NaBF4 (I-42m, No. 121) by r2SCAN -> high-frequency dielectric constant ε_∞ (r2SCAN) 1.76
KH2PO4 (Fdd2, No. 43) by r2SCAN -> high-frequency dielectric constant ε_∞ (r2SCAN) 2.28 [measured: KH2PO4 (I-42d): electronic permittivity = 2.16 (single crystal, at 500 nm, along c, square of index near 500 nm, not long-wavelength limit)]